## rock salt ZnO with Mn on 33.3% of the cation sites, stress-free, one quasi-random Zn32Mn16O48 cell
r²SCAN results
remark: not checked against measurements
lattice constant a: 4.326 Å

## (001) superlattice composed of the perovskites SrTiO<sub>3</sub> and SrHfO<sub>3</sub>, 1 then 3 cation planes, unstressed, s.g. Pc, a ≤ b in pseudocubic axes
LDA results
remark: not checked against measurements
lattice constant a: 4.005 Å
lattice constant b: 4.005 Å
lattice constant c: 3.987 Å
volume per formula unit: 63.94 Å³
mean bond angle at the anions that join octahedra: 158.3 degrees
largest deviation of a cell angle from 90°: 0.1 degrees

## lithium and aluminum co-doped zinc blende ZnO, 25 at.% Li and 25 at.% Al on the cation sublattice, zero stress, one Zn<sub>24</sub>Li<sub>12</sub>Al<sub>12</sub>O<sub>48</sub> special quasirandom structure (SQS)
LDA results
remark: not checked against measurements
lattice constant a: 4.386 Å

## rock-salt MgO with 2 Hf for Mg and 2 Mg vacancies in 16 formula units, lowest arrangement found, stress-free, space group C2/m, pseudocubic axes a ≤ b ≤ c
LDA results
remark: not checked against measurements
lattice constant a: 4.128 Å
lattice constant b: 4.249 Å
lattice constant c: 4.249 Å
volume per formula unit: 18.63 Å³
largest deviation of a cell angle from 90°: 0.4 degrees

## lithium and boron co-doped zinc blende ZnO, 4.17 at.% Li and 4.17 at.% B on the cation sublattice, zero stress, one Zn<sub>44</sub>Li<sub>2</sub>B<sub>2</sub>O<sub>48</sub> special quasirandom structure (SQS)
LDA results
remark: not checked against measurements
lattice constant a: 4.438 Å

## magnesium and zirconium co-doped zinc blende Al<sub>0.75</sub>Sc<sub>0.25</sub>N, 8.33 at.% Mg and 8.33 at.% Zr on the cation sublattice, zero stress, one Al<sub>28</sub>Sc<sub>12</sub>Zr<sub>4</sub>Mg<sub>4</sub>N<sub>48</sub> special quasirandom structure (SQS)
LDA results
remark: not checked against measurements
lattice constant a: 4.533 Å

## Zr-doped PbTiO<sub>3</sub> perovskite (2 Zr replacing Ti per 8 f.u.), one quasi-random supercell, stress: none, space group: P4mm, pseudocubic axes: a ≤ b ≤ c
PBEsol results
remark: not checked against measurements; functionals give different forms of the perovskite cell
lattice constant a: 3.922 Å
lattice constant b: 3.922 Å
lattice constant c: 4.274 Å
volume per formula unit: 65.76 Å³
mean bond angle at the anions that join octahedra: 165.4 degrees

## zinc and silicon co-doped zinc blende Al<sub>0.67</sub>Sc<sub>0.33</sub>N, 8.33 at.% Zn and 8.33 at.% Si on the cation sublattice, zero stress, one Al<sub>24</sub>Sc<sub>16</sub>Si<sub>4</sub>Zn<sub>4</sub>N<sub>48</sub> special quasirandom structure (SQS)
PBEsol results
remark: not checked against measurements
lattice constant a: 4.529 Å